DFT results

GGA-PBEsol run on ordered SrSe0.5S0.5 in P4/mmm (remark: doubtful: it includes the strain energy of another functional's geometry) finished: SrS–SrSe mixing energy (Fm-3m endmembers as reference) = 14.15 meV/atom